formula & space group & case & method & cell volume per atom [A^3/atom] \\
\hline
ordered Hf$_{0.75}$Zr$_{0.25}$S$_{1.25}$Se$_{0.75}$ & Pm, No. 6 & uniaxial strain ∥ [100]: +3% & DFT-LDA & 21.9 \\
Ga4As3Sb & Cm & - & DFT (PBEsol) & 24.1 \\
ordered In$_{0.25}$Al$_{0.75}$N & P3m1, No. 156 & P = 15 GPa & PBE+D3(BJ) & 10.9 \\
Sr4Co2In2O9 & Fmmm & - & PBE+U & 16.0 \\
In$_{2}$Ru$_{3}$Mn$_{3}$C$_{2}$ & P4mm, No. 99 & - & MACE-MPA-0 (machine-learned potential) & 13.4 \\
ordered Cd$_{0.5}$Zn$_{0.5}$S & P3m1, No. 156 & uniaxial strain ∥ [1$\bar{1}$00]: -3.6% & DFT (PBEsol) & 21.5 \\
ordered Ba$_{0.5}$Ca$_{0.5}$ReH$_{9}$ & P$\bar{3}$m1, No. 164 & - & PET-OMat-S (machine-learned potential) & 9.5 \\
InGa3P4 & P3m1 & - & TPSS & 22.0 \\
PtRh$_{5}$B$_{6}$ & R32, No. 155 & (0001) in-plane biaxial strain of +1% & MACE-MPA-0 (machine-learned potential) & 10.3 \\
full-Heusler Li2NaSb & Fm-3m & - & SCAN & 19.6 \\
SnSrK$_{2}$Cl$_{6}$ & P4/mmm, No. 123 & - & MACE-MPA-0 (machine-learned potential) & 35.8 \\
AlV$_{6}$Sb & Pm$\bar{3}$, No. 200 & - & PET-OMat-S (machine-learned potential) & 14.6 \\
RbLiTa2O6 & Fm-3m & at 7.5 GPa & DFT (PBEsol) & 12.2 \\
ordered In$_{0.5}$GaAl$_{0.5}$O$_{3}$ & R3, No. 146 & (0001) in-plane biaxial strain of +0.75% & MACE-MPA-0 (machine-learned potential) & 10.4 \\
ordered Ta$_{0.5}$Nb$_{1.5}$CN & Pmm2, No. 25 & (001) in-plane biaxial strain of +0.5% & PET-OMAD-S (machine-learned potential) & 11.0 \\
Pb2SSe & R-3m & - & DFT (PBE) & 28.4 \\